Computed values

low-density non-crystalline InGaZnO₄ (mass density 5.24 g/cm³), O atom (neighbours Ga at 1.85 Å (which has 4 O), Ga at 1.88 Å (4 O), In at 2.23 Å (5 O); 2.75 Å from the defect) at interstitial H (charge -1; as H on metal; nearest metals In at 1.7 Å, Ga at 2.7 Å, Zn at 3.0 Å, Zn at 3.3 Å and Ga at 3.5 Å) | LAK on r2SCAN geometries (remark: such values missed their lab check; a learned potential made the glass; usually not the lowest form at this charge) | electric quadrupole coupling constant C_Q of the O-17 nucleus: 5.29 MHz | η_Q: 0.66